First-principles data

crystal & symmetry & case & functional & result \\
\hline
monoclinic Al4 B3 P7 & Cm, #8 & +0.5% biaxial strain in the (001) plane & GGA-PBE & calculated E$_g$^dir 0.955 eV \\
rhombohedral Cd5 Hg2 S6 Te1 & R3m, #160 & - & Stillinger-Weber (force field) & K$_0$ 61 GPa \\